Calculated properties

DFT-r2SCAN run on Ta3WCu4Al4 in Cm, Zr substituting for Ta (next to 5 Al, 7 Cu, 3 Ta and 1 W), 11.1% Zr finished: a-axis lattice constant = 8.488 Å, b-axis lattice constant = 5.016 Å, lattice constant c = 8.021 Å, mean dopant–neighbour distance over the 16 closest atoms = 2.957 Å, ΔV/V (per-atom volumes) = 1.017 %
DFT-r2SCAN run on Ga3B4P7 in I-4m2, Sn substituting for B (site 1 of 2), 25% Sn finished: a-axis lattice constant = 3.558 Å, lattice constant c = 37.62 Å, mean dopant–neighbour distance over the 4 closest atoms = 2.532 Å, ΔV/V (per-atom volumes) = 13.05 %